| formula | symmetry | case | method | remark | result |
|---|---|---|---|---|---|
| pre-reaction complex of the gas-phase ligand exchange AlH2(C2H5) + BH3 → AlH3 + BH2CH2CH3 | - | calculated as a singlet | PBE0-D3(BJ)//ωB97X-D3(BJ) | not checked against measurements | 298 K enthalpy referenced to the isolated reactants -188.2 kJ mol⁻¹ |
| MgZnO2 (Pmc21) with Al replacing 6.25% of the Zn atoms, i.e. 1.3×10²¹ Al atoms per cm³ | - | ordered alloy, neutral dopants in a periodic supercell, undoped r2SCAN lattice parameters, without SOC | LAK on r²SCAN geometries | not checked against measurements | doped-to-undoped band velocity ratio at the Fermi surface, corrected for supercell band folding 1; spectral weight of the unfolded band at the Fermi surface 99 %; relative Al weight in the band's Fermi-surface states 0.8 %; site-projected band weight at the Fermi surface (replaced atom, before doping) 2.0 % |
| amorphous oxide of In and Ga in the atomic ratio 1:2 | - | Ga atom (with a share of the trapped electrons; neighbours O at 1.84, 1.95 and 2.05 Å; nearest metal Ga at 2.63 Å; 1.49 Å from the defect) at an O vacancy (charge 0; the missing O was bonded to 3 Ga; nearest metals Ga at 1.5 Å, Ga at 1.5 Å, Ga at 2.4 Å, Ga at 3.0 Å and Ga at 3.0 Å) | r²SCAN ΔSCF | not checked against measurements; a learned potential made the glass | EB(Ga 2p) − ⟨EB(Ga 2p, defect-free film)⟩ -0.15 eV |
| reaction Co(acac)2* → Co(CH3C(O)CHC(CH2)O)(acac)* + H* on Si-terminated CoSi2(111) precovered with 8.1 H per nm² | - | 1.49 nm² cell, acac: acetylacetonate | rev-vdW-DF2 | this method missed its lab check on clean surfaces' barriers; the layer has a lower arrangement that the search missed | activation energy from the adsorbed reactant 0.67 eV; apparent activation energy relative to the gas-phase reactant -1.39 eV; transition-state destabilisation relative to the clean surface, both energies referenced to the gas (positive = less stable) 0.11 eV |
| missing Si atom near the SiO2/4H-SiC(11-20) interface | - | 0.7 Å deep in the 4H-SiC at interface 1, bonded to 3 C atoms and 1 O atoms | HSE | one site in one model; one charge is only metastable; not converged with the cell's size; this method missed its lab check | Et − Ev (-3/-4), 4H-SiC 4.24 eV; -3/-4 ionization level below the CBM of 4H-SiC -1.10 eV; Fermi level above the amorphous SiO2 VBM at which charge states -3 and -4 have equal formation energy 6.64 eV; trap level (-3/-4) below EC of a-SiO2 0.83 eV |
| zinc-blende silicon carbide | - | Fe incorporated on the Si sublattice (FeSi), charge state +2, 2 unpaired electrons | r²SCAN | - | onsite force constant Φii of the iron atom along any direction 21.9 eV/Å² |
| TiSi2 (titanium disilicide) | Cmcm | diffusion of interstitial vanadium, lattice constants a < c < b | RPBE on r²SCAN geometries | not checked against measurements | migration barrier Em (∥ [100]) 2.19 eV; migration barrier within the (010) plane 2.32 eV; upper-bound activation energy for migration in three dimensions 3.25 eV; solution energy at the highest saddle point, relative to bulk V 4.65 eV |
| diamond-cubic Ge | Fd-3m | Al on Ge's site next to interstitial Li, at the measured lattice, charge 0, C3v symmetry, atom: the defect's Al, with 4 Ge and 1 Li as neighbours | r²SCAN | - | ωE (stiffest axis, all other atoms clamped) 392 cm-1; Einstein wavenumber along the intermediate principal axis (all other atoms fixed) 300 cm-1; lowest principal Einstein frequency of the atom with the rest of the lattice held fixed 300 cm-1 |
| Sn5 adsorbed on single-layer 1T-SnS2 | - | best structure from the search, no reaction with the substrate | rev-vdW-DF2 | the same calculation in r2SCAN+rVV10 missed its lab check; the program warned about an electronic state | energy released per atom on forming the adsorbed cluster from free gas-phase atoms (positive if exothermic) 2.89 eV |
| adsorbed Si3H8 → adsorbed SiH3SiH2SiH2 + adsorbed H on Ni/Si-terminated NiSi(111) bearing 1.3 iPr-amd ligands per nm² | - | 1.54 nm² cell, iPr-amd: N,N'-diisopropylacetamidinate | rev-vdW-DF2 | this method missed its lab check on clean surfaces' barriers; getting through the layer probably has a higher barrier | Ea,rev (from separately adsorbed products) 1.27 eV; apparent activation energy relative to the gas-phase reactant -0.43 eV |
| aqueous conversion of [Ti(C4H3O5)(OH)3]²⁻ (octahedral, singlet, ligand bound by 1 alcohol O and 2 carboxyl O) to [Ti(C4H3O5)(OH)3(H2O)]²⁻ (octahedral, singlet, ligand bound by 1 alcohol O and 1 carboxyl O) | - | balanced by liquid water; ligand, in any protonation state: L-malate | ωB97M-V/SMD//B3LYP-D4 with 12 explicit outer waters and a learned potential's vibrations | not checked against measurements; unsure by about 10 kJ/mol | standard Gibbs free energy change at 25 °C 1.0 kJ mol⁻¹ |
| aqueous cleavage of the Si-N bond of the silicon oxynitride cluster model Si(OSiH3)(NH2)2-NHSiH3 by OH⁻ with N(CH3)4⁺ | - | associative mechanism, 3 additional explicit waters, preformed etchant complex at 1 mol/L | PBE0-D3(BJ)/SMD//B3LYP-D4 | this method missed its lab check; probably overstates the barrier, as another protonated group would leave first; ωB97M-V's Si-N barriers are far below those from measured etch rates | overall free-energy barrier ΔG‡ (25 °C, largest climb from the reactants or any earlier minimum, even an off-pathway one) 60.2 kJ mol⁻¹; log10 of the pseudo-first-order Eyring rate constant per bond in s⁻¹ at 25 °C and 1 mol/L preassociated etchant 2.3 |